Simulation summary

Calculations on a Sb_Pt (q = 0) center (site 1 of 3) in Ba2Pt4Ga3Sb [#21] (supercell size: 30 atoms, reference: pure elements) with r²SCAN yield a formation enthalpy of 0.97 eV.
Calculations on a V_Al (q = 0) center in ordered Sc0.25Ga0.5Al0.25N [#65] (supercell size: 32 atoms, reference: pure elements) with HSE (remark: doubtful: it includes the strain energy of another functional's geometry) yield a formation enthalpy of 10.20 eV.
With HSE, we obtain for a V_Mo (q = 0) center (site 1 of 2) in ordered W0.5Mo2.5Al [#115] (supercell size: 32 atoms, reference: pure elements) (remark: doubtful: it includes the strain energy of another functional's geometry) a formation enthalpy of 3.88 eV.
With GGA-PBEsol, we obtain for a V_Ca (q = 0) center (next to 3 Ca, 1 Mg and 12 Pd) in Ca3MgPd8 [#1] (supercell size: 36 atoms, reference: pure elements) a formation enthalpy of 2.48 eV.
With GGA-PBEsol, we obtain for a neutral Y vacancy in YNi4In [F-43m] (24-atom cell, from the pure elements) a formation enthalpy of 3.09 eV.
With LDA, we obtain for a V_Al (q = 0) center (site 5 of 6) in ordered AlP0.875As0.125 [#38] (supercell size: 32 atoms, reference: pure elements) (remark: doubtful: it includes the strain energy of another functional's geometry) a formation enthalpy of 4.28 eV.
With HSE, we obtain for a neutral Mo vacancy (site 3 of 4) in TaMo15 [Pm-3m] (32-atom cell, Ta-rich) (remark: doubtful: it includes the strain energy of another functional's geometry) a formation enthalpy of 4.13 eV.
With r²SCAN, we obtain for a Ta_Sb (q = 0) center in Ti2TaSb [#131] (supercell size: 32 atoms, reference: pure elements) a formation enthalpy of 0.75 eV.